1. tetragonal BGa₂InSb₄ (P-4m2): GGA-PBEsol ΔE_f 0.15 eV atom⁻¹
2. monoclinic Bi₂PS₂ (C2/m): BLYP (remark: doubtful: it includes the strain energy of another functional's geometry) ΔE_f -0.13 eV atom⁻¹
3. hexagonal La₃CuSnSe₇ (lanthanum copper tin selenide) (P6₃): AM05 (remark: doubtful: it includes the strain energy of another functional's geometry) ΔE_f -1.42 eV atom⁻¹
4. orthorhombic PtAgCu₂ intermetallic (Pmm2): r2SCAN meta-GGA ΔE_f 0.00 eV atom⁻¹
5. tetragonal ordered ScTe₀.₅S₀.₅ (P4/mmm): PET-OMAD-S (machine-learned potential) ΔE_f -1.44 eV atom⁻¹
6. monoclinic BaSr₂S₃ (barium strontium sulfide) (C2/m): HSE06 hybrid DFT ΔE_f -2.32 eV atom⁻¹
7. monoclinic CdGeLi₂S₃Se (Cm): r2SCAN meta-GGA ΔE_f -0.98 eV atom⁻¹
8. rhombohedral CdLi₄As₂ (cadmium lithium arsenide) (R-3m): r2SCAN meta-GGA ΔE_f -0.67 eV atom⁻¹
9. Zr3TaGa2 (P-3m1): GGA-PBEsol ΔE_f -0.42 eV atom⁻¹
10. K3Rb2AuO2Te (P-4m2): TM ΔE_f -1.05 eV atom⁻¹
11. tetragonal CaAuBi intermetallic (P4/nmm): WC ΔE_f -0.64 eV atom⁻¹
12. monoclinic Ba₂GaSnAs (barium gallium tin arsenide) (P2₁/m): r2SCAN meta-GGA ΔE_f -0.93 eV atom⁻¹
13. orthorhombic Ti₂TaNi intermetallic (Ama2): r2SCAN meta-GGA ΔE_f -0.16 eV atom⁻¹
14. rhombohedral Pb₃BiO₆ (lead bismuth oxide) (R-3): SCAN (remark: doubtful: it includes the strain energy of another functional's geometry) ΔE_f -1.09 eV atom⁻¹
15. SrGa4Ge3 (P4/mmm): rev-vdW-DF2 (remark: doubtful: it includes the strain energy of another functional's geometry) ΔE_f -0.11 eV atom⁻¹
16. orthorhombic PdAu₂Fe₄ intermetallic (Cmmm): GGA-PBEsol ΔE_f 0.12 eV atom⁻¹
17. rhombohedral S₂Sc₂Se (R-3m): rMS-RPBEl (remark: doubtful: it includes the strain energy of another functional's geometry) ΔE_f -1.77 eV atom⁻¹
18. tetragonal Sr₂CaSnO (strontium calcium tin oxide) (P4/mmm): HSE06 hybrid DFT ΔE_f -1.59 eV atom⁻¹
19. CuTePSe (R3m): HSE06 hybrid DFT (remark: doubtful: it includes the strain energy of another functional's geometry) ΔE_f 0.06 eV atom⁻¹
20. orthorhombic Ba₃CrN₃ (barium chromium nitride) (Cmcm): GGA-PBEsol ΔE_f -0.78 eV atom⁻¹
21. orthorhombic MnFe₅PtNi intermetallic (Amm2): MACE-MPA-0 (machine-learned potential) ΔE_f -0.01 eV atom⁻¹
22. trigonal GeInTe₃ (P-31m): DFT-LDA (remark: doubtful: it includes the strain energy of another functional's geometry) ΔE_f -0.14 eV atom⁻¹
23. Ti2GeSiO8 (I-4): GGA-PBEsol ΔE_f -2.63 eV atom⁻¹
24. tetragonal MnPt₄Fe₅ intermetallic (P4/m): SevenNet-0 (machine-learned potential) ΔE_f -0.17 eV atom⁻¹